{"compound": "bare Cu(111) versus methylated amorphous SiO2 (a model of SiOCH), with 2.8 Si-CH3 and 1.4 OH per nm²", "system": "initial uptake of bis(ethylcyclopentadienyl)ruthenium after the inhibitor diethyl sulfide (100 Pa; a full layer wherever it stays), precursor at 10 Pa", "method": "transition-state theory on r²SCAN+rVV10 (no better than guessing on published processes)", "remark": "this method missed its lab check on sticking probabilities; first steps on ideal surfaces, not a film's selectivity; one patch of a glass that a learned potential made; the slab may have a lower form; this approach missed its lab check on selectivity; uptake on Cu(111) is rough; uptake on SiOCH may be too high", "decadic logarithm of the uptake rate ratio r(Cu(111))/r(SiOCH) at 250 °C": 5.0, "decadic logarithm of the uptake rate ratio r(Cu(111))/r(SiOCH) at 350 °C": 12.6}